Within PBEsol on r²SCAN geometries, Cd migration by the vacancy mechanism in Ni2Al3 (P-3m1) (starting from Cd on Ni's site and a vacancy of Ni, whose lowest pair has Cd moved to Al's site) (remark: the same calculation in r2SCAN missed its lab check; an upper bound) is found to have a diffusion activation energy at constant vacancy concentration of 2.23 eV. Within RPBE on r²SCAN geometries, Pd migration by the vacancy mechanism in NbC (Fm-3m) (on Nb's site, paired with a vacancy of Nb) (remark: the same calculation in r2SCAN missed its lab check; the ideal crystal is unstable in this method) is found to have a diffusion activation energy at constant vacancy concentration of 3.61 eV.